Computed values

We ran GGA-PBEsol on rutile TiO2 with 1 Y for Ti and 1 Cl for O in 8 formula units (lowest arrangement found, stress-free, space group Cm, the ideal rutile cell's axes a ≤ b) (remark: the same calculation in PBEsol on the r2SCAN+rVV10 structure missed its lab check) and found that its optical dielectric constant along the a axis is 5.96, its bb component of the electronic dielectric tensor is 5.91 and its electronic (ion-clamped) permittivity along c is 6.73.